First-principles data

Q: What does GGA-PBEsol give for N1 O2 Sc1 Ti1 in I2_12_12_1?
A: The theoretical minimum direct band gap is 1.713 eV.

Q: What does HSE give for MgGeP2 (magnesium germanium diphosphide) in P-4m2?
A: The theoretical minimum direct band gap is 1.096 eV.
Experiment gives MgGeP2 (sphalerite, F-43m) a band gap of 2.0 eV.

Q: What does GGA-PBEsol give for K2TaBiO6 in Fm-3m?
A: The theoretical minimum direct band gap is 0.555 eV.

Task: estimate the BLYP+D3(BJ) result for As1 Ga1 Na1 in C2/m.
Answer: theoretical minimum direct band gap 0.488 eV

Q: What does PBEsol+U give for Cd1 Mg2 O5 Zn2 in Imm2?
A: The theoretical minimum direct band gap is 1.317 eV.

Q: What does DD-RSH-CAM give for BeS (beryllium sulphide) in P-3m1?
A: The theoretical minimum direct band gap is 6.489 eV.

Task: estimate the GGA-PBEsol result for Li1 Rh1 Sn1 Ti1 in F-43m.
Answer: theoretical minimum direct band gap 1.492 eV

Q: What does HSE give for As1 In4 P3 in P3m1 (ε_[0001] = +2.4%, uniaxial)?
A: The theoretical minimum direct band gap is 0.832 eV, the energy difference ΔE with respect to the unstrained lattice is 5.414 meV/atom and the uniaxial stress (tension positive) is 2.741 GPa.